First-principles data

[DFT (r2SCAN)] SrLa5Au6 (No. 65): average volume per atom = 26.9 Å³/atom